DFT results

Formula	Symmetry	Method	Remark	Formation energy per atom [eV atom⁻¹]
Hf4Ta3 intermetallic	Imm2, #44	PET-OMat-S (machine-learned potential)	-	0.19
cesium rubidium lead iodide (CsRbPb2I6)	P4/mmm, #123	GGA-PBE	doubtful: it includes the strain energy of another functional's geometry	-1.09
SrGe6N8	Imm2, #44	MACE-MPA-0 (machine-learned potential)	-	-0.23
HgBa2CoO4	P4/mmm	GGA-PBEsol	-	-1.71
stannite SnMnCu2S4	-	optB86b-vdW	doubtful: it includes the strain energy of another functional's geometry	-0.49
LaScAl2O6	I-42m	AM05	doubtful: it includes the strain energy of another functional's geometry	-3.22
La6AlSn intermetallic	P4/mmm, #123	PET-OMat-S (machine-learned potential)	-	-0.33
SnZnSeTe	Pm	GGA-PBEsol	-	-0.30
manganese ruthenium palladium nitride (Mn6RuPdN2)	P4/mmm, #123	SevenNet-l3i5 (machine-learned potential)	-	-0.21
InBSb2	R3, #146	LDA	-	0.37
Mn2SeTe	P-4m2, #115	GGA-PBE	not the ground state; doubtful	-0.27
SnSiO4	F-43m	GGA-PBEsol	-	-1.98